Calculated properties

Task: estimate the LDA result for orthorhombic Ta₂O₅(010) surface [#65] (13.0 Å slab).
Answer: IP 5.94 eV